DFT results

Calculations on Nb5Ag2 (space group I4/mmm, #139) ((110)-plane biaxial strain: +2.4%) with r2SCAN yield a volume of 18 Å³ per atom.

With MACE-MPA-0 (machine-learned potential), we obtain for MgCdMn4S2Se4 (space group P1, #1) (remark: not the ground state) a formation energy of -0.6 eV per atom.

With HSE06, we obtain for Li10Zn4O9 (space group P4_2/nmc, #137) ((001)-plane biaxial strain: +1.5%) an electron effective mass of 0.52 electron masses.

With r2SCAN, we obtain for Mg4PdZn2 (space group R-3m, #166) a density of states within about 0.2 eV of the Fermi level of 0.291 states/eV per atom, a shear modulus (Hill average) of 24.76 GPa, a Young's modulus (Hill average) of 64.89 GPa, an elastic constant C11 of 107.9 GPa, an elastic constant C12 of 49.49 GPa and an elastic constant C13 of 22.70 GPa.

Calculations on ScCr2B6 (space group P6/mmm, #191) with PBEsol yield a theoretical band gap of 0.0 eV.

Calculations on ErSeI (space group Pmmn) with rVV10 (remark: not the ground state) yield a spin polarisation near the Fermi level of -82.28 % and a largest spin moment on one atom of 2.765 μB.

With HSE06, we obtain for ordered Si0.5Ge0.5O2 (space group I-4, #82) (+1.8% [100]/[001] shear strain) a mean distance to the nearest neighbour of 1.636 Å, a shortest distance from Ge to its first shell of neighbours of 1.728 Å and a longest distance from Ge to its first shell of neighbours of 1.729 Å.

With PET-OMat-S (machine-learned potential), we obtain for Ni4AgAl3 (space group P4/mmm, #123) an elastic constant C44 of 98.95 GPa, a Poisson's ratio (Hill average) of 0.349, a longitudinal speed of sound in a polycrystal of 5.640 km/s, a transverse speed of sound in a polycrystal of 2.716 km/s and an elastic Debye temperature of 391.2 K.

Calculations on akimotoite (MgSiO3) (space group R-3, #148) (+3% equibiaxial strain in (11-20), other strain components zero) with r2SCAN yield a theoretical band gap of 6.3 eV. Experimentally, unstrained MgSiO3 (enstatite, Pbca) has a band gap of 8.8 eV (300 K, normal-incidence specular reflectance).

With HSE06, we obtain for CoNb2O6 (space group C2/m, #12) a mean distance from the Co site to its 2 nearest neighbours of 1.997 Å.

With PBEsol, we obtain for Ba2CoOsO6 (space group Fm-3m) (remark: not the ground state) a longitudinal speed of sound in a polycrystal of 5.308 km/s, a transverse speed of sound in a polycrystal of 2.680 km/s and an elastic Debye temperature of 384.2 K.

Calculations on Ca2Ti2SnO8 (space group C2/m, #12) (+3% axial strain in the [001] direction) with HSE06 yield a lattice constant a of 11.21 Å, a lattice constant b of 6.015 Å, a lattice constant c of 5.388 Å, a density of 4.156 g/cm³, a mean distance to the nearest neighbour of 2.020 Å and a shortest distance from Ti to its first shell of neighbours of 1.884 Å.